PdNi3Si2 (space group P-3m1, No. 164) by SevenNet-0 (machine-learned potential) → ΔEf -0.6 eV atom⁻¹
Zr2Se3S (space group Cm, No. 8), on the lattice of Sn2Se3S by PBE+D3(BJ) → average nearest-neighbor distance 2.636 Å, avg. NN distance at the Zr site (6 neighbors) 2.672 Å
ThO2 (space group I4_1/amd, No. 141) by PBEsol → static k value 13; vs experiment: ThO2 (phase not stated): static permittivity = 18.9 (ceramic, at 1 MHz)
WMoSeSTe2 (space group P3m1, No. 156), +1.5% biaxial strain in the (0001) plane by rev-vdW-DF2 → lattice strain perpendicular to the (0001) planes -0.701 %
Mg7ZnSe8 (space group Cmmm) by r2SCAN → min. optical phonon freq. at Γ (imag. as negative) 62.08 cm-1
Ge2SnSiO8 (space group Immm, No. 71), -0.8% biaxial strain in the (010) plane by PBEsol → distance from tin to the furthest atom in its first coordination sphere 2.022 Å, lattice strain perpendicular to the (010) planes 0.319 %
K4SrSe2I2 (space group P4/mmm, No. 123) by PBEsol → atomic volume 45 Å3/atom
GaAl3P3As (space group Cm) by PBEsol → unit-cell parameter a 12.93 Å, length of lattice vector b 3.900 Å, unit-cell edge length c 6.755 Å, crystallographic density Dx 3.153 g/cm3, average nearest-neighbor distance 2.374 Å, angle between the a and c axes of the conventional cell 100.0 deg